First-principles data

Crystal	System	Theory	Remark	Ns↑ − Ns↓ in the atom's PAW sphere [electrons]
a-InGaZnO4	H atom (neighbours Ga at 1.55 Å (which has 2 O); nearest O at 1.77 and 2.83 Å) at an O vacancy holding one H (charge 0; as H on metal; the missing O was bonded to 1 In, 1 Ga and 1 Zn; nearest metals Ga at 1.6 Å, In at 1.8 Å, Ga at 2.6 Å, Ga at 3.5 Å and Ga at 3.6 Å)	LAK on r²SCAN geometries	a learned potential made the glass; the structure isn't a minimum in HSE06; this form is never the stable one in HSE06	0.069